{"compound": "Al5CuNiPt2", "space_group": "No. 156", "system": "+0.75% [0001] uniaxial strain", "method": "PET-MAD-S 1.6 (machine-learned potential)", "energy relative to the unstrained cell [meV/atom]": 0.259, "uniaxial stress, positive in tension [GPa]": 0.693}
{"compound": "BiGe2SbS5", "system": "nanosheet", "method": "r2SCAN meta-GGA", "mean distance to the nearest neighbour [Å]": 2.700, "height between the outermost atoms [Å]": 12.80, "lattice constant a [Å]": 3.903, "mean distance from the Bi site to its 6 nearest neighbours [Å]": 2.840}